Relaxed structures from a DFT study of Sn on W's site in free-standing monolayer 2H-WS2

They can include metastable forms and reference structures, such as a clean host or a free molecule. Learned potentials proposed many of the starting structures, and made any amorphous part.

A slab (S72SnW35), relaxed in rev-vdW-DF2:
108
Lattice="19.0394 0 0 -9.5197 16.4886 0 0 0 19" pbc="T T F"
S 3.191 1.842 7.929
S 6.359 1.836 7.923
S 9.521 1.835 7.921
S 12.685 1.836 7.923
S 15.866 1.832 7.941
S -0.01 2 7.904
S 1.602 4.633 7.915
S 4.769 4.59 7.923
S 7.937 4.583 7.923
S 11.105 4.582 7.924
S 14.273 4.588 7.922
S -1.601 4.651 7.908
S -3.177 7.345 7.921
S 3.177 7.341 7.92
S 6.349 7.328 7.922
S 9.52 7.327 7.924
S 12.692 7.328 7.921
S 0.002 7.353 7.921
S -4.747 10.066 7.921
S -1.581 10.079 7.919
S 1.583 10.078 7.919
S 4.749 10.064 7.921
S 7.933 10.068 7.923
S 11.109 10.068 7.922
S -6.291 12.777 7.908
S -3.151 12.814 7.921
S 0 12.821 7.919
S 3.151 12.812 7.922
S 6.294 12.779 7.907
S 9.519 12.826 7.942
S -7.795 15.481 7.906
S 7.791 15.491 7.913
S -4.706 15.559 7.914
S -1.574 15.57 7.92
S 1.571 15.57 7.92
S 4.694 15.551 7.907
Sn 0.026 0.018 9.5
W 3.272 0.006 9.5
W 9.519 0.002 9.499
W 11.102 2.749 9.499
W 1.641 2.83 9.5
W 4.777 2.758 9.5
W 7.94 2.751 9.499
W 14.269 2.757 9.499
W -1.619 2.861 9.5
W -3.183 5.523 9.499
W 0 5.531 9.5
W 3.182 5.521 9.5
W 6.352 5.501 9.499
W 9.52 5.497 9.499
W 12.69 5.501 9.499
W -4.761 8.244 9.499
W 4.761 8.242 9.499
W 7.932 8.241 9.499
W 11.109 8.24 9.499
W -1.586 8.257 9.499
W 1.59 8.255 9.499
W -6.329 10.971 9.5
W -3.162 10.987 9.499
W 0.001 10.993 9.499
W 3.164 10.985 9.499
W 6.33 10.973 9.5
W 9.522 10.98 9.5
W -7.849 13.656 9.5
W -4.73 13.723 9.5
W -1.575 13.738 9.499
W 1.575 13.737 9.499
W 4.729 13.723 9.5
W 7.853 13.65 9.5
W -3.148 16.484 9.5
W 3.147 16.484 9.499
W 6.229 16.466 9.5
S 3.191 1.843 11.071
S 6.36 1.836 11.076
S 9.521 1.835 11.077
S 12.685 1.837 11.076
S 15.865 1.832 11.058
S -0.011 1.999 11.096
S 1.602 4.634 11.085
S 4.77 4.59 11.076
S 7.937 4.583 11.076
S 11.105 4.582 11.075
S 14.272 4.588 11.077
S -1.601 4.651 11.091
S -3.177 7.345 11.078
S 3.177 7.341 11.079
S 6.349 7.328 11.077
S 9.52 7.327 11.075
S 12.692 7.328 11.077
S 0.002 7.353 11.078
S -4.747 10.065 11.078
S -1.581 10.08 11.08
S 1.583 10.078 11.079
S 4.749 10.064 11.078
S 7.933 10.068 11.076
S 11.109 10.067 11.077
S -6.291 12.776 11.092
S -3.15 12.814 11.078
S 0 12.821 11.079
S 3.151 12.812 11.077
S 6.294 12.778 11.093
S 9.519 12.826 11.058
S -7.795 15.481 11.095
S 7.791 15.491 11.087
S -4.706 15.559 11.085
S -1.573 15.57 11.079
S 1.571 15.57 11.078
S 4.694 15.551 11.092

A slab (S162SnW80), relaxed in r2SCAN+rVV10:
243
Lattice="28.5298 0 0 -14.2649 24.7075 0 0 0 19" pbc="T T F"
S 3.195 1.845 7.941
S 6.361 1.834 7.938
S 9.523 1.832 7.936
S 12.684 1.832 7.936
S 15.846 1.832 7.936
S 19.008 1.832 7.936
S 22.174 1.834 7.937
S -0.011 1.989 7.917
S 1.603 4.633 7.93
S 4.769 4.592 7.938
S 7.935 4.581 7.937
S 11.101 4.578 7.936
S 14.266 4.577 7.936
S 17.431 4.578 7.936
S 20.597 4.58 7.938
S 23.764 4.587 7.937
S -1.6 4.653 7.924
S 3.181 7.348 7.935
S 6.348 7.331 7.936
S 9.515 7.324 7.936
S 12.682 7.322 7.936
S 15.849 7.322 7.936
S 19.016 7.323 7.936
S 22.183 7.329 7.935
S -3.18 7.351 7.936
S 0.003 7.357 7.937
S -4.759 10.078 7.935
S -1.585 10.084 7.934
S 1.588 10.084 7.935
S 4.76 10.078 7.935
S 7.928 10.069 7.936
S 11.097 10.066 7.936
S 14.265 10.065 7.936
S 17.434 10.065 7.936
S 20.602 10.069 7.936
S -6.339 12.812 7.935
S -3.169 12.817 7.935
S 0 12.82 7.935
S 3.17 12.817 7.935
S 6.339 12.811 7.935
S 9.509 12.808 7.936
S 12.68 12.806 7.936
S 15.85 12.807 7.936
S 19.021 12.808 7.936
S -7.916 15.547 7.935
S 7.916 15.546 7.935
S 11.091 15.546 7.936
S 14.265 15.548 7.938
S 17.439 15.547 7.936
S -4.749 15.554 7.935
S -1.583 15.558 7.935
S 1.583 15.557 7.935
S 4.749 15.553 7.935
S -9.489 18.279 7.936
S -6.326 18.292 7.936
S -3.163 18.298 7.935
S 0 18.3 7.935
S 3.162 18.297 7.935
S 6.323 18.289 7.935
S 9.489 18.277 7.936
S 12.675 18.287 7.937
S 15.854 18.287 7.937
S -11.034 20.995 7.924
S -7.892 21.032 7.937
S -4.738 21.041 7.935
S -1.58 21.044 7.935
S 1.579 21.044 7.935
S 4.736 21.039 7.935
S 7.889 21.026 7.937
S 11.035 20.995 7.922
S -12.549 23.705 7.919
S 12.548 23.716 7.934
S -9.451 23.779 7.93
S -6.312 23.788 7.935
S -3.158 23.79 7.935
S 0 23.791 7.935
S 3.156 23.79 7.935
S 6.307 23.787 7.936
S 9.435 23.767 7.922
S 25.357 1.832 7.956
S 14.265 21.045 7.957
Sn 0.047 0.03 9.5
W 3.271 0.012 9.5
W 9.529 0 9.499
W 12.685 0.001 9.499
W 15.844 0 9.499
W 18.999 0 9.499
W 11.103 2.748 9.499
W 14.265 2.748 9.499
W 17.429 2.748 9.499
W 20.591 2.748 9.499
W 1.645 2.827 9.5
W 4.777 2.758 9.5
W 7.941 2.75 9.499
W 23.759 2.755 9.5
W -1.616 2.864 9.5
W -3.184 5.526 9.5
W 0.001 5.533 9.5
W 3.182 5.525 9.5
W 6.352 5.503 9.5
W 9.518 5.495 9.499
W 12.683 5.493 9.499
W 15.848 5.493 9.499
W 19.014 5.494 9.499
W 22.182 5.501 9.499
W 7.931 8.242 9.499
W 11.099 8.237 9.499
W 14.266 8.236 9.499
W 17.433 8.237 9.499
W 20.6 8.24 9.499
W -4.766 8.253 9.499
W -1.588 8.262 9.499
W 1.593 8.261 9.5
W 4.764 8.252 9.5
W -6.343 10.986 9.499
W -3.172 10.992 9.499
W 0 10.994 9.499
W 3.173 10.992 9.499
W 6.343 10.986 9.499
W 9.512 10.98 9.499
W 12.681 10.979 9.499
W 15.85 10.979 9.499
W 19.018 10.98 9.499
W -7.922 13.721 9.499
W -4.754 13.727 9.499
W -1.584 13.731 9.499
W 1.585 13.731 9.499
W 4.754 13.727 9.499
W 7.922 13.721 9.499
W 11.094 13.72 9.499
W 14.265 13.719 9.499
W 17.436 13.72 9.499
W -9.5 16.454 9.499
W -6.332 16.465 9.499
W -3.166 16.47 9.499
W 0 16.472 9.499
W 3.165 16.469 9.499
W 6.331 16.463 9.499
W 9.5 16.453 9.499
W 12.675 16.46 9.499
W 15.854 16.46 9.499
W -11.072 19.188 9.5
W -7.904 19.202 9.499
W -4.743 19.211 9.499
W -1.581 19.215 9.499
W 1.581 19.214 9.499
W 4.742 19.21 9.499
W 7.903 19.197 9.499
W 11.07 19.188 9.5
W 14.265 19.199 9.5
W -12.591 21.876 9.5
W -9.472 21.942 9.5
W 9.468 21.939 9.5
W 12.592 21.871 9.5
W -6.314 21.956 9.499
W -3.159 21.96 9.499
W 0 21.961 9.499
W 3.158 21.959 9.499
W 6.312 21.954 9.499
W -7.889 24.701 9.5
W 7.887 24.701 9.499
W 10.972 24.679 9.5
S 25.356 1.833 11.043
S 14.265 21.045 11.043
S 3.195 1.845 11.059
S 6.361 1.834 11.061
S 9.523 1.832 11.063
S 12.684 1.832 11.063
S 15.846 1.832 11.063
S 19.008 1.832 11.063
S 22.174 1.834 11.062
S -0.011 1.989 11.083
S 1.603 4.633 11.07
S 4.769 4.592 11.061
S 7.935 4.582 11.062
S 11.101 4.578 11.063
S 14.266 4.577 11.063
S 17.431 4.578 11.063
S 20.597 4.58 11.061
S 23.764 4.587 11.062
S -1.6 4.654 11.075
S 3.181 7.348 11.064
S 6.348 7.331 11.063
S 9.515 7.324 11.063
S 12.682 7.322 11.063
S 15.849 7.322 11.063
S 19.016 7.323 11.063
S 22.183 7.329 11.064
S -3.18 7.351 11.063
S 0.003 7.357 11.062
S -4.759 10.078 11.064
S -1.585 10.084 11.065
S 1.588 10.084 11.064
S 4.76 10.078 11.064
S 7.928 10.069 11.063
S 11.097 10.066 11.063
S 14.265 10.065 11.063
S 17.434 10.065 11.063
S 20.602 10.069 11.063
S -6.339 12.812 11.064
S -3.169 12.817 11.063
S 0 12.82 11.064
S 3.17 12.817 11.064
S 6.339 12.811 11.064
S 9.509 12.808 11.063
S 12.68 12.806 11.063
S 15.85 12.807 11.063
S 19.021 12.808 11.063
S -7.916 15.547 11.064
S 7.916 15.546 11.064
S 11.091 15.546 11.063
S 14.265 15.548 11.061
S 17.439 15.547 11.062
S -4.749 15.554 11.063
S -1.583 15.558 11.064
S 1.583 15.557 11.064
S 4.749 15.553 11.064
S -9.489 18.278 11.063
S -6.326 18.292 11.063
S -3.163 18.298 11.064
S 0 18.3 11.064
S 3.162 18.297 11.064
S 6.323 18.289 11.064
S 9.489 18.277 11.063
S 12.675 18.287 11.062
S 15.854 18.287 11.062
S -11.034 20.995 11.076
S -7.892 21.032 11.062
S -4.738 21.041 11.064
S -1.58 21.044 11.064
S 1.579 21.044 11.064
S 4.736 21.039 11.064
S 7.888 21.026 11.062
S 11.034 20.995 11.078
S -12.55 23.705 11.081
S 12.548 23.717 11.066
S -9.451 23.779 11.07
S -6.311 23.788 11.064
S -3.158 23.79 11.064
S 0 23.791 11.064
S 3.156 23.79 11.064
S 6.307 23.787 11.063
S 9.435 23.767 11.077
